DFT results

The (011) surface of Cr2Se2S (Pbcn) was studied in r2SCAN+rVV10, where its specific surface energy equals 1.05 J m⁻².